Calculated properties

An inhibitor layer of HCOOH (bound by HCOOH + OH* → CHO2* + H2O) on amorphous SiO2 with 4.1 OH per nm² (1.45 nm² cell, 0.7 molecules per nm²) was studied in r²SCAN+rVV10 (remark: one patch of a glass that a learned potential made; the slab has a lower form), where its fraction of the surface shadowed by the molecules' van der Waals spheres equals 0.10, its diameter of the largest opening between the molecules equals 12.0 Å and its mean z_top of the molecules above the surface equals 1.3 Å.
An inhibitor layer of benzenethiol (bound by PhSH + OH* → C6H5S* + H2O) on amorphous Al2O3 surface with an OH density of 7.2 nm⁻² (1.11 nm² cell, 0.9 molecules per nm²) was studied in r²SCAN+rVV10 (remark: one patch of a glass that a learned potential made; the slab has a lower form), where its fraction of the surface shadowed by the molecules' van der Waals spheres equals 0.36, its diameter of the largest opening between the molecules equals 7.2 Å and its mean z_top of the molecules above the surface equals 2.2 Å.